Simulation summary

## delta-Pd₂Al₃, under 1.5 GPa pressure
MEAM (force field) results
lowest ω_opt(Γ) (< 0 if imaginary): 93.11 cm^-1